Computed values

Si (Fd-3m), interstitial Au at the 90° Shockley partial, Burgers vector 1/6⟨112⟩, line along ⟨110⟩, glide plane (111), core structure: glide set, with the single-period reconstruction, one defect per 15.4 Å of line by HSE06 on r²SCAN geometries (remark: the same calculation in r2SCAN missed its lab check; the clean core has a lower form, which was corrected for) → defect–dislocation binding energy for q = +1, positive for attraction 1.50 eV, defect–dislocation binding energy for q = -1, positive for attraction 2.10 eV